With r²SCAN with a full core hole, we obtain for an O atom (neighbours Zn at 1.91 Å (which has 3 O), Zn at 1.95 Å (4 O), Zn at 2.00 Å (4 O), Zn at 2.07 Å (5 O); 2.73 Å from the defect) at an O vacancy (charge 0; the missing O was bonded to 1 In and 3 Zn; nearest metals In at 1.9 Å, Zn at 2.0 Å, Zn at 2.5 Å, Zn at 2.6 Å and Zn at 3.3 Å) in amorphous ternary oxide containing indium and zinc in a mole ratio of 1 to 2 (broadening of 1 eV, energy axis shifted so the ZnO peak matches experiment) (remark: such values missed their lab check; a learned potential made the glass; the structure isn't a minimum in HSE06; includes a lasting rearrangement of the glass) an onset of the O K-edge absorption (where the cross-section reaches 0.25 Mb) of 532.15 eV, a centroid of the O K-edge absorption (over 528 to 548 eV) of 538.69 eV, a peak energy of the O K-edge absorption (1st of 3 peaks) of 533.6 eV, a peak energy of the O K-edge absorption (2nd of 3 peaks) of 535.1 eV and a peak energy of the O K-edge absorption (3rd of 3 peaks) of 540.9 eV.
With LAK with a full core hole on r²SCAN geometries, we obtain for an O atom (neighbours Ga at 2.07 Å (which has 6 O), In at 2.11 Å (6 O), In at 2.14 Å (6 O), In at 2.42 Å (7 O); 3.67 Å from the defect) at an O vacancy (charge +2; the missing O was bonded to 2 In and 2 Ga; nearest metals In at 1.8 Å, Ga at 2.1 Å, In at 2.2 Å, Ga at 2.6 Å and Ga at 3.4 Å) in amorphous In-Ga oxide (In:Ga = 2:1) (1 eV broadening, energy scale calibrated to ZnO's measured peak) (remark: such values missed their lab check; a learned potential made the glass; includes a lasting rearrangement of the glass) an onset of the O K-edge absorption (where the cross-section reaches 0.25 Mb) of 531.86 eV, a centroid of the O K-edge absorption (over 528 to 548 eV) of 538.34 eV, a peak energy of the O K-edge absorption (1st of 2 peaks) of 534.0 eV and a peak energy of the O K-edge absorption (2nd of 2 peaks) of 537.3 eV.